Calculated properties

rhombohedral AgCu2Al (space group R3m, No. 160) / PET-OMAD-S (machine-learned potential) / atomic volume 13.4 A^3/atom
Cu2PdSn (space group P21/m), +1% biaxial strain in the (001) plane / LDA / density of states within about 0.2 eV of the Fermi energy 0.358 states/eV per atom
MgZnTe2 (space group P3m1), +2.4% biaxial strain in the (0001) plane, other dimensions held / PBEsol / theoretical direct gap Eg,dir 1.211 eV
CaPd2As2 (space group I4/mmm), +3% biaxial strain in the (001) plane, other dimensions held / SevenNet-l3i5 (machine-learned potential) / lowest zone-centre optic mode frequency (negative when imaginary) -36.40 cm^-1